Crystal & Space group & Case & Method & Remark & Lowest q = 0 optical phonon frequency ν_opt (minus sign if imaginary) [1/cm] \\
\hline
LaAgCdSb₂ & P3m1, No. 156 & under 3 GPa & PET-OMat-S+D3(BJ) (machine-learned potential) & - & 48.20 \\
Ta₂MoIr & P4/mmm, No. 123 & constrained to the Ta₂MoCo lattice & GGA-PBEsol & doubtful: differences from other cells or methods may come from unequal k-meshes, smearings or other settings & 120.9 \\